Calculated properties

pyrochlore Lu2Ti2O7 in Fd-3m by MACE-MPA-0 (machine-learned potential) → cell volume per atom 11.5 Å³/atom
MgLiSn in F-43m, no. 216, +3% uniaxial deformation along [111] by SCAN → density of states within about 0.2 eV of the Fermi energy 0.415 states/eV per atom, mean Fermi speed 8.647 10⁵ m/s, strain-induced change in total energy 2.601 meV per atom, uniaxial normal stress (compression negative) 1.214 GPa
MgB2H8 in P-3m1, no. 164 by GW (G₀W₀@PBE) → theoretical band-gap energy 7.72 eV
CaCo6B4 in P6/mmm, no. 191 by PBE → cell length a 5.283 angstrom, unit cell dimension c 5.161 angstrom
Ni2GeO4 in Fd-3m, -0.75% biaxial strain in the (001) plane by r2SCAN → cell volume per atom 9.9 Å³/atom
Ag2Hg in P6/mmm, no. 191 by PBEsol → enthalpy of formation 0.08 eV atom⁻¹
Cs2AgNiF6 in R-3m, no. 166 by r2SCAN → magnetic moment per atom 0.10 Bohr magnetons per atom
LiAsO2 (lithium metaarsenite) in R-3m, no. 166 by PBE → C13 43.37 GPa, C33 150.1 GPa, C44 31.93 GPa
NbVMoO8 in Cm, no. 8, -1% uniaxial deformation along [001] by r2SCAN → cell length a 20.06 angstrom, unit cell dimension b 3.733 angstrom, unit cell dimension c 3.923 angstrom, ρ_calc 4.158 g/cm^3, avg. NN distance rNN 1.781 angstrom, min. V–1NN distance 1.612 angstrom
Li2HfMoO6 in R3, no. 146, -1.5% strain along [0001], no Poisson relaxation by PBEsol → theoretical direct gap Eg,dir 2.643 eV
GeSi3O8 in P3, +1.6% uniaxial strain along [0001], other dimensions held by HSE06+D3(BJ) → theoretical direct gap Eg,dir 6.600 eV
Ba2HfZrO6 in P4/mmm, no. 123 by PBEsol → theoretical band-gap energy 3.30 eV
anatase titanium(IV) oxide in I4_1/amd, no. 141, [100], [001] shear strain component = +4.5% by rigid-ion Morse (force field) → strain-induced change in total energy 5.386 meV per atom, tangential stress 3.382 GPa
half-Heusler TiNiSi, biaxially strained by -3.6% in the (110) plane by LDA → wavenumber of the lowest-lying optical phonon at the Brillouin zone centre (negative if imaginary) 315.5 cm⁻¹
Bi2FeAlO6 in C2/m, no. 12, at a pressure of 8 GPa by AM05 → theoretical band-gap energy 0.00 eV
Sc2YInO6 in Cm, no. 8 by PBEsol → ρ_calc 4.982 g/cm^3, avg. NN distance rNN 2.071 angstrom, cell length a 12.05 angstrom, unit cell dimension b 3.248 angstrom, unit cell dimension c 6.908 angstrom, interaxial angle β in the conventional cell 106.1 degrees